Simulation summary

formula & space group & observed & theory & remark & result \\
\hline
CsAgTe & P4/nmm & - & HSE06+D3 & - & ΔHf -0.74 eV/atom \\
Pt5Au3Al & C2/m & - & RPBE & on (001) & potential of zero charge (RPBE) 0.46 V; EDL capacitance calculated with the RPBE functional 13.7 μF/cm² \\
ordered Hf0.5Zr0.5O2 & P-4m2 & - & DFT-HSE06 & - & V/N 11.1 Å^3/atom \\
UCo2B2 & I4/mmm & - & DFT-r2SCAN & - & calculated band gap 0.00 eV \\
Ca2NiTeO6 & P2_1/c & - & DFT-r2SCAN & - & total magnetic moment per atom 0.00 μ_B/atom \\
Tl8Ru8O27 & P-4m2 & - & DFT-r2SCAN & - & total magnetic moment per atom 0.00 μ_B/atom \\
CuAu-type CuInTe2 & - & CuInTe2 (chalcopyrite, I-42d): Young's modulus = 64 GPa (ultrasound) & r2SCAN+rVV10 & - & rigidity modulus 21 GPa; tensile modulus 57 GPa \\
SrSO4 & P2_1/c & - & DFT-r2SCAN & - & total magnetic moment per atom 0.00 μ_B/atom \\